First-principles data

r2SCAN meta-GGA predicts that ZrPtSe2Te2 [P3m1] (+0.75% uniaxial strain along [11-20]) has an electronic density of states near the Fermi level (within about 0.2 eV) of 0.162 states/eV per atom.

DFT (PBEsol) gives AsAuO4 [I-4] a me* of 1.81 m_e.